Relaxed structures from a DFT study of these cases:
- an O vacancy with added 2 F near the interface of Al2O3 on cation-terminated In0.5Ga0.5As(001)
- an O vacancy near the interface of Al2O3 on cation-terminated In0.5Ga0.5As(001)

They can include metastable forms and reference structures, such as a clean host or a free molecule. Learned potentials proposed many of the starting structures, and made any amorphous part.

A periodic cell (Al58As48F2Ga28H2In28O97, charge -2), relaxed in HSE06:
263
Lattice="11.849 0 0 0 11.7451 0 0.4268 0.5867 31.418" pbc="T T T"
Ga 9.074 3.093 0.049
In 6.508 5.618 0.033
In 0.515 0.083 0.107
O 7.86 10.574 0.118
Ga 2.676 3.274 0.248
In 11.409 6.589 0.28
In 6.131 0.042 0.441
Ga 8.952 9.254 0.832
Ga 2.933 9.156 0.867
As 4.394 4.713 1.531
As 10.252 4.672 1.641
As 7.647 1.787 1.651
As 7.528 7.445 1.762
As 1.543 7.457 1.825
As 1.695 1.659 1.858
As 10.549 10.746 1.879
As 4.449 10.614 2.024
In 0.047 3.211 3.135
In 5.941 3.246 3.092
Ga 9.028 0.347 3.225
Ga 8.898 6.048 3.245
Ga 3.104 6.068 3.195
In 6.013 8.947 3.311
In 0.085 9.096 3.329
Ga 3.027 0.327 3.419
As 1.688 4.626 4.643
As 7.645 10.528 4.64
As 4.482 1.784 4.734
As 10.32 1.818 4.718
As 7.531 4.612 4.7
As 10.311 7.547 4.682
As 4.343 7.572 4.739
As 1.69 10.529 4.801
In 0.104 6.113 6.149
Ga 8.97 9.053 6.149
In 6.05 0.232 6.164
In 11.9 0.296 6.182
Ga 3.048 3.206 6.174
Ga 8.933 3.208 6.203
In 5.986 6.119 6.185
Ga 3.034 9.063 6.25
As 1.676 1.745 7.637
As 10.334 4.666 7.633
As 7.587 7.61 7.626
As 10.32 10.53 7.617
As 7.6 1.716 7.665
As 4.398 4.659 7.652
As 1.651 7.593 7.667
As 4.432 10.54 7.652
Ga 8.974 0.236 9.127
Ga 3.04 0.267 9.113
In 6.001 3.2 9.136
In 11.917 3.192 9.133
Ga 3.039 6.127 9.12
Ga 8.968 6.141 9.103
In 6.003 9.063 9.143
In 11.892 9.077 9.13
As 4.41 1.725 10.579
As 10.345 1.695 10.591
As 1.651 4.696 10.569
As 7.604 4.687 10.58
As 4.418 7.565 10.585
As 10.316 7.588 10.589
As 7.614 10.515 10.591
As 1.634 10.567 10.566
Ga 3.029 3.225 12.012
Ga 8.978 3.195 12.044
Ga 2.986 9.041 11.983
In 6.054 0.286 12.054
In 11.916 0.255 12.147
In 6.046 6.155 12.126
In 11.93 6.154 12.097
Ga 8.937 9.018 12.098
As 4.384 10.508 13.349
As 1.65 1.847 13.509
As 7.636 1.758 13.523
As 10.351 4.644 13.518
As 4.396 4.66 13.491
As 1.642 7.658 13.543
As 10.301 10.466 13.547
As 7.625 7.587 13.652
Ga 3.068 12.016 14.764
In 5.98 3.2 14.989
Ga 3.043 6.157 14.952
In 5.893 9.132 14.965
Ga 8.983 11.983 15.015
In 11.945 3.307 15.124
Ga 9.027 5.995 15.123
In 11.818 9.005 15.134
As 1.675 10.666 16.219
As 4.494 1.518 16.312
As 4.473 7.499 16.444
As 7.403 10.687 16.413
As 10.455 1.624 16.452
As 7.588 4.517 16.536
As 1.726 4.828 16.543
As 10.383 7.427 16.679
Ga 8.391 8.707 17.503
Ga 2.93 9.024 17.54
Ga 3.039 2.966 17.588
In 6.682 6.677 17.819
Ga 8.906 2.841 17.9
In 0.435 0.418 17.998
In 6.047 0.491 18.316
O 1.384 8.307 18.305
F 10.311 10.986 18.289
In 0.488 6.412 18.409
O 1.587 2.168 18.502
O 7.904 1.481 18.828
O 4.309 3.431 18.885
H 9.664 3.703 18.956
O 2.994 10.095 19.094
O 8.32 9.6 19.215
F 5.621 8.316 19.285
O 4.194 0.877 19.498
O 3.349 6.105 19.502
Al 4.59 4.932 19.708
O 6.142 5.79 19.747
Al 1.26 9.532 19.668
O 0.711 4.602 19.761
O 11.319 9.317 19.947
Al 9.851 10.365 19.878
Al 1.196 2.945 20.021
Al 6.79 9.333 20.044
O 5.756 10.726 20.032
O 0.768 11.418 19.994
Al 3.992 11.015 20.212
Al 4.397 2.34 20.508
O 11.736 6.927 20.518
Al 8.218 1.421 20.609
O 9.824 12.037 20.739
O 6.361 2.171 20.799
O 11.585 2.281 20.8
Al 3.043 6.962 20.941
O 2.181 8.477 20.926
O 2.637 2.966 21.067
Al 0.487 5.493 21.23
O 4.82 4.044 21.299
Al 6.161 6.662 21.317
Al 11.707 0.515 21.358
O 8.734 2.987 21.4
O 7.11 8.181 21.363
Al 10.996 8.335 21.396
O 9.459 9.602 21.509
Al 6.765 3.659 21.797
O 7.592 11.948 21.833
Al 10.436 3.149 21.907
O 4.52 6.938 21.947
O 3.204 10.684 21.869
O 2.144 5.721 21.966
O 4.42 1.202 22.088
O 10.999 4.835 22.182
O 6.977 5.404 22.31
O 1.323 0.933 22.413
Al 6.133 1.068 22.43
Al 3.094 4.13 22.386
O 9.871 7.355 22.482
Al 2.152 9.297 22.496
Al 8.459 8.505 22.563
O 0.325 8.991 22.603
Al 9.15 11.299 22.67
Al 2.972 0.467 22.802
O 10.998 11.394 22.874
O 6.684 2.645 23.236
O 11.071 2.46 23.382
Al 10.326 5.947 23.425
O 1.649 3.758 23.573
O 4.186 4.771 23.644
O 2.894 8.108 23.622
Al 3.805 6.567 23.72
O 8.59 9.912 23.736
Al 1.015 2.081 23.752
Al 11.832 10.213 23.841
O 9.018 1.014 23.874
O 7.608 7.626 23.924
Al 7.373 5.906 23.989
O 1.778 10.295 24.128
O 9.008 5.121 24.234
O 2.882 1.333 24.342
O 6.289 12.151 24.258
Al 7.506 1.674 24.424
O 11.752 6.317 24.432
Al 1.202 5.08 24.708
O 5.209 6.788 24.761
Al 10.36 1.68 24.912
Al 2.396 8.934 25.103
Al 8.192 8.906 25.143
O 12.139 1.395 25.223
Al 5.032 4.772 25.226
O 6.81 4.789 25.224
O 2.641 5.91 25.24
O 11.032 9.558 25.26
O 6.36 9.542 25.413
O 9.496 7.564 25.599
Al 8.546 4.103 25.713
Al 11.396 7.737 25.7
Al 6.134 11.257 25.783
Al 3.744 1.524 25.859
O 7.899 2.444 25.908
O 10.254 3.336 25.87
Al 5.395 8.151 25.881
O 4.612 3.117 25.959
O 1.241 8.272 26.229
O 3.723 8.739 26.233
O 9.791 0.491 26.307
O 1.056 4.28 26.301
O 4.648 11.87 26.485
O 8.607 9.691 26.723
Al 10.302 10.495 26.701
Al 0.793 1.019 26.82
O 4.517 5.403 26.931
Al 2.625 5.097 26.997
O 2.438 1.482 27.105
Al 11.468 3.636 27.11
O 11.142 6.525 27.063
Al 9.379 6.631 27.075
O 6.55 7.487 27.106
O 12.132 11.16 27.087
O 8.669 5.05 27.245
O 6.991 12.03 27.193
Al 8.474 1.298 27.339
Al 2.617 8.076 27.605
Al 4.844 3.694 27.72
O 11.615 2.034 27.889
O 1.935 6.434 27.987
Al 7.636 8.84 28.046
Al 5.571 6.358 28.149
O 3.097 3.808 28.212
O 10.848 9.434 28.216
Al 5.457 12.132 28.31
O 4.928 2.11 28.44
Al 12.126 6.186 28.448
O 8.582 2.683 28.469
O 6.21 4.656 28.511
O 8.865 7.453 28.486
O 4.161 7.576 28.457
O 6.088 9.713 28.489
Al 0.408 10.364 28.611
Al 3.106 1.947 28.735
Al 7.937 4.246 28.711
O 11.781 4.472 28.699
O 1.998 9.506 28.705
O 9.28 12.105 28.86
O 3.754 11.891 29.108
Al 10.711 1.286 29.249
Al 10.002 8.466 29.454
Al 5.214 8.571 29.453
O 8.479 9.526 29.504
O 11.461 7.171 29.684
O 6.186 7.119 29.778
Al 3.067 10.477 29.759
Al 8.089 11.181 29.765
O 11.83 11.689 29.758
O 6.535 12.052 29.818
O 1.746 2.089 29.918
Al 0.665 3.496 30.015
O 8.3 4.742 30.436
O 10.898 2.631 30.533
O 4.207 9.388 30.606
H 4.15 3.204 30.704
O 1.503 4.594 31.082
O 10.437 8.767 31.187
O 2.195 10.787 31.253

A periodic cell (Al58As48F2Ga28H2In28O97, charge -1, net moment 1 μB), relaxed in HSE06:
263
Lattice="11.849 0 0 0 11.7451 0 0.4268 0.5867 31.418" pbc="T T T"
Ga 9.068 3.091 0.048
In 6.509 5.618 0.031
In 0.518 0.075 0.115
O 7.844 10.552 0.143
Ga 2.674 3.281 0.248
In 11.408 6.576 0.289
In 6.121 0.037 0.444
Ga 2.931 9.146 0.872
Ga 8.951 9.24 0.853
As 4.385 4.724 1.525
As 7.634 1.789 1.643
As 10.239 4.668 1.644
As 7.514 7.44 1.768
As 1.533 7.458 1.831
As 1.686 1.665 1.856
As 10.541 10.749 1.879
As 4.435 10.617 2.024
In 11.883 3.211 3.132
In 5.927 3.251 3.08
Ga 9.015 0.351 3.217
Ga 8.885 6.047 3.245
Ga 3.092 6.071 3.192
In 6 8.951 3.306
In 0.075 9.1 3.328
Ga 3.013 0.333 3.414
As 1.672 4.632 4.637
As 7.63 10.536 4.63
As 4.467 1.794 4.725
As 10.302 1.825 4.713
As 7.512 4.616 4.695
As 4.325 7.582 4.735
As 10.294 7.555 4.676
As 1.674 10.539 4.797
In 6.034 0.242 6.147
In 0.088 6.124 6.133
Ga 8.954 9.065 6.135
In 11.883 0.306 6.168
Ga 3.031 3.215 6.161
Ga 8.915 3.219 6.192
In 5.971 6.129 6.171
Ga 3.018 9.075 6.24
As 1.657 1.757 7.624
As 4.377 4.673 7.637
As 10.316 4.683 7.62
As 7.567 7.626 7.612
As 10.301 10.543 7.605
As 4.413 10.558 7.641
As 7.579 1.729 7.652
As 1.63 7.607 7.654
Ga 3.021 0.285 9.095
Ga 8.956 0.255 9.102
In 5.976 3.213 9.112
In 11.898 3.208 9.11
Ga 3.019 6.142 9.094
Ga 8.95 6.163 9.078
In 5.985 9.081 9.121
In 11.873 9.093 9.111
As 1.635 4.71 10.549
As 7.582 4.705 10.549
As 1.615 10.585 10.549
As 4.383 1.748 10.569
As 10.325 1.713 10.571
As 4.392 7.584 10.559
As 10.295 7.609 10.576
As 7.591 10.545 10.569
In 6.033 0.313 12.028
Ga 3.003 3.248 11.997
Ga 8.955 3.219 11.999
Ga 2.966 9.059 11.954
In 11.906 0.283 12.118
In 6.02 6.169 12.078
In 11.914 6.167 12.061
Ga 8.918 9.058 12.061
As 4.363 10.531 13.323
As 7.603 1.808 13.499
As 1.628 1.874 13.509
As 4.387 4.679 13.477
As 10.317 4.667 13.479
As 1.616 7.678 13.516
As 10.287 10.5 13.52
As 7.584 7.621 13.596
Ga 3.059 0.291 14.74
Ga 8.959 0.288 14.944
Ga 3.023 6.179 14.9
In 5.87 9.149 14.925
In 5.942 3.216 14.998
Ga 9.017 6.086 15.036
In 11.863 3.304 15.093
In 11.774 9.003 15.101
As 1.646 10.684 16.175
As 4.504 1.482 16.32
As 4.394 7.572 16.424
As 7.381 10.736 16.353
As 10.397 1.631 16.46
As 7.613 4.575 16.484
As 1.733 4.791 16.474
As 10.43 7.339 16.642
Ga 8.637 8.864 17.263
Ga 3.002 2.909 17.547
Ga 2.9 9.139 17.567
In 6.521 6.647 17.752
Ga 8.878 2.899 17.89
In 0.405 0.401 17.951
In 6.084 0.454 18.343
F 10.473 10.782 18.251
O 1.344 8.415 18.363
O 1.579 2.105 18.494
In 1.047 6.326 18.54
O 7.877 1.538 18.847
O 4.163 3.483 18.874
H 9.635 3.73 18.97
F 6.1 8.441 18.97
O 8.512 9.429 19.018
O 3.077 10.127 19.149
O 3.093 6.232 19.512
O 4.358 0.891 19.59
Al 4.354 5.003 19.683
O 5.9 5.863 19.66
Al 1.278 9.612 19.74
O 0.813 4.49 19.836
Al 9.836 10.322 19.873
O 0.776 11.403 19.965
Al 1.234 2.817 20.058
Al 7.121 9.356 20.13
O 5.907 10.659 20.076
O 11.276 9.335 20.246
Al 4.146 10.996 20.261
O 11.997 6.854 20.545
O 9.879 12.056 20.547
Al 8.375 1.406 20.559
Al 4.424 2.438 20.559
O 11.6 2.237 20.843
O 6.333 2.438 20.875
O 2.179 8.575 21.001
Al 2.943 7.008 21.067
O 2.584 2.763 21.184
O 4.476 4.214 21.248
Al 11.675 0.446 21.339
Al 0.539 5.369 21.297
Al 6.076 6.565 21.292
O 7.087 8.011 21.318
O 8.752 9.875 21.34
O 8.845 2.99 21.395
Al 11.304 8.145 21.494
O 7.626 0.414 21.845
Al 7.184 3.628 21.883
O 3.297 10.746 21.906
Al 10.525 3.14 21.962
O 4.47 6.926 21.95
O 2.129 5.715 22.075
O 4.471 1.314 22.151
O 10.967 4.858 22.201
O 6.972 5.36 22.284
Al 3.072 4.088 22.416
O 9.914 7.458 22.406
O 1.253 0.806 22.477
Al 6.17 1.228 22.461
Al 8.389 8.504 22.516
Al 2.239 9.38 22.586
O 10.897 11.233 22.745
Al 9.023 11.266 22.711
Al 2.989 0.567 22.751
O 0.418 8.909 22.756
O 6.854 2.697 23.325
O 11.066 2.412 23.425
Al 10.272 6.012 23.438
O 1.586 3.741 23.57
O 4.173 4.718 23.697
O 2.967 8.137 23.654
O 8.64 9.851 23.748
Al 1.015 2.03 23.788
Al 3.793 6.527 23.767
O 9.045 0.934 23.946
O 7.638 7.608 23.902
Al 11.832 10.224 23.864
Al 7.272 5.918 24.009
O 8.96 5.131 24.193
O 1.794 10.315 24.184
O 2.85 1.383 24.323
O 6.302 12.165 24.261
O 11.728 6.329 24.419
Al 7.551 1.625 24.505
Al 1.177 5.082 24.703
O 5.277 6.763 24.71
Al 10.358 1.659 24.978
Al 2.411 8.935 25.137
O 12.125 1.321 25.242
Al 5.046 4.675 25.24
O 6.812 4.758 25.248
O 2.616 5.93 25.223
Al 8.218 8.87 25.15
O 11.032 9.569 25.285
O 6.375 9.526 25.388
O 9.514 7.534 25.58
Al 8.549 4.104 25.705
Al 11.413 7.745 25.711
Al 6.122 11.237 25.775
Al 3.725 1.494 25.855
O 10.271 3.346 25.86
Al 5.413 8.131 25.858
O 7.937 2.436 25.959
O 4.637 3.054 25.975
O 1.25 8.268 26.246
O 3.744 8.696 26.25
O 1.06 4.274 26.295
O 9.791 12.227 26.369
O 4.626 11.834 26.46
O 8.61 9.659 26.73
Al 10.301 10.481 26.738
Al 0.785 0.992 26.852
O 4.514 5.372 26.902
Al 2.624 5.082 26.996
O 2.431 1.465 27.105
Al 11.473 3.632 27.119
O 11.157 6.526 27.065
Al 9.395 6.618 27.076
O 6.553 7.465 27.088
O 12.134 11.135 27.122
O 8.683 5.038 27.242
O 6.977 12.02 27.185
Al 8.466 1.282 27.392
Al 2.626 8.052 27.625
Al 4.846 3.663 27.733
O 11.606 2.026 27.897
O 1.938 6.414 27.989
Al 5.573 6.339 28.137
Al 7.63 8.818 28.052
O 3.1 3.788 28.203
O 10.839 9.422 28.243
Al 5.451 12.098 28.317
O 4.926 2.081 28.454
O 8.595 2.674 28.51
O 6.212 4.639 28.498
Al 12.13 6.178 28.459
O 8.867 7.437 28.482
O 4.164 7.536 28.474
O 6.073 9.692 28.471
Al 0.405 10.342 28.647
Al 3.104 1.925 28.739
Al 7.944 4.241 28.715
O 11.783 4.464 28.7
O 1.997 9.477 28.722
O 9.267 12.089 28.896
O 3.746 11.863 29.097
Al 10.7 1.282 29.267
Al 9.992 8.445 29.471
Al 5.215 8.55 29.454
O 8.46 9.498 29.517
O 11.457 7.159 29.692
O 6.211 7.11 29.76
Al 3.069 10.454 29.765
Al 8.084 11.153 29.795
O 11.821 11.683 29.774
O 6.528 12.019 29.822
O 1.745 2.08 29.916
Al 0.663 3.488 30.021
O 8.3 4.748 30.435
O 10.899 2.629 30.542
O 4.212 9.369 30.611
H 4.146 3.204 30.705
O 1.501 4.596 31.074
O 10.429 8.753 31.2
O 2.194 10.776 31.253
